monoclinic Ba3 Bi4 Rh2 (C2/m)
functional: r2SCAN+rVV10
400–700 nm absorption cross section per volume of a sphere in water in the small-particle limit: 18 μm²/μm³
700–1350 nm absorption cross section per volume of a sphere in water in the small-particle limit: 5.6 μm²/μm³

HfZr (P-6m2)
functional: DFT (r2SCAN)
400–700 nm absorption cross section per volume of a sphere in water in the small-particle limit: 11 μm²/μm³
700–1350 nm absorption cross section per volume of a sphere in water in the small-particle limit: 4.1 μm²/μm³

Pt6Zn2B (Fm-3m)
functional: DFT (r2SCAN)
400–700 nm absorption cross section per volume of a sphere in water in the small-particle limit: 14 μm²/μm³
700–1350 nm absorption cross section per volume of a sphere in water in the small-particle limit: 2.5 μm²/μm³

tetragonal Fe1 Mn4 Zr5 (P4/mmm)
functional: DFT (r2SCAN)
400–700 nm absorption cross section per volume of a sphere in water in the small-particle limit: 18 μm²/μm³
700–1350 nm absorption cross section per volume of a sphere in water in the small-particle limit: 6.9 μm²/μm³

tetragonal B2 Ru5 Sc2 Zr1 (P4/mbm)
functional: DFT (r2SCAN)
400–700 nm absorption cross section per volume of a sphere in water in the small-particle limit: 11 μm²/μm³
700–1350 nm absorption cross section per volume of a sphere in water in the small-particle limit: 6.8 μm²/μm³

monoclinic Au2 Cu6 Ge1 (P2/m)
functional: DFT (r2SCAN)
400–700 nm absorption cross section per volume of a sphere in water in the small-particle limit: 19 μm²/μm³
700–1350 nm absorption cross section per volume of a sphere in water in the small-particle limit: 2.7 μm²/μm³

orthorhombic Ge4 La2 Ni1 Rh1 (Amm2)
functional: DFT (r2SCAN)
400–700 nm absorption cross section per volume of a sphere in water in the small-particle limit: 17 μm²/μm³
700–1350 nm absorption cross section per volume of a sphere in water in the small-particle limit: 7.3 μm²/μm³

orthorhombic Cu3 Y1 (Pmmn)
functional: DFT (r2SCAN)
400–700 nm absorption cross section per volume of a sphere in water in the small-particle limit: 26 μm²/μm³
700–1350 nm absorption cross section per volume of a sphere in water in the small-particle limit: 3.5 μm²/μm³

monoclinic Al1 Mo5 (C2/m)
functional: DFT (r2SCAN)
400–700 nm absorption cross section per volume of a sphere in water in the small-particle limit: 8.4 μm²/μm³
700–1350 nm absorption cross section per volume of a sphere in water in the small-particle limit: 3.0 μm²/μm³

tetragonal Pt2 Sn2 Y1 (P4/nmm)
functional: DFT (r2SCAN)
400–700 nm absorption cross section per volume of a sphere in water in the small-particle limit: 20 μm²/μm³
700–1350 nm absorption cross section per volume of a sphere in water in the small-particle limit: 7.2 μm²/μm³

monoclinic Bi1 Ca1 (C2/m)
functional: r2SCAN+rVV10
400–700 nm absorption cross section per volume of a sphere in water in the small-particle limit: 11 μm²/μm³
700–1350 nm absorption cross section per volume of a sphere in water in the small-particle limit: 3.9 μm²/μm³

ZrRhAg2 (I4/mmm)
functional: DFT (r2SCAN)
400–700 nm absorption cross section per volume of a sphere in water in the small-particle limit: 7.0 μm²/μm³
700–1350 nm absorption cross section per volume of a sphere in water in the small-particle limit: 4.0 μm²/μm³

tetragonal Cu1 Zn5 Zr1 (P4/mmm)
functional: DFT (r2SCAN)
400–700 nm absorption cross section per volume of a sphere in water in the small-particle limit: 16 μm²/μm³
700–1350 nm absorption cross section per volume of a sphere in water in the small-particle limit: 8.3 μm²/μm³

orthorhombic Al3 Pd1 Sc1 (Pnma)
functional: DFT (r2SCAN)
400–700 nm absorption cross section per volume of a sphere in water in the small-particle limit: 15 μm²/μm³
700–1350 nm absorption cross section per volume of a sphere in water in the small-particle limit: 5.7 μm²/μm³

CaSc2Zn9 (R-3m)
functional: DFT (r2SCAN)
400–700 nm absorption cross section per volume of a sphere in water in the small-particle limit: 20 μm²/μm³
700–1350 nm absorption cross section per volume of a sphere in water in the small-particle limit: 4.7 μm²/μm³

tetragonal Ni1 Pd6 Ta2 (P4_2/mnm)
functional: DFT (r2SCAN)
400–700 nm absorption cross section per volume of a sphere in water in the small-particle limit: 9.4 μm²/μm³
700–1350 nm absorption cross section per volume of a sphere in water in the small-particle limit: 3.9 μm²/μm³